DFT results

According to HSE06 on r2SCAN geometries, an O atom (bonded to 4 In; 3.32 Å from the defect) at an O vacancy holding one H (charge -1; as H on metal; the missing O was bonded to 2 In and 1 Ga; nearest metals Ga at 1.9 Å, In at 2.2 Å, In at 2.5 Å, In at 3.5 Å and In at 3.7 Å) in amorphous InGaZnO_x (In/Ga/Zn molar ratio 3/1/1) (remark: such values missed their lab check; a learned potential made the glass; it may ionize in a larger cell; metals trap two of the electrons, and in HSE06 such forms are almost never as stable as charge +1) has a quadrupole coupling C_Q of ¹⁷O of 2.85 MHz.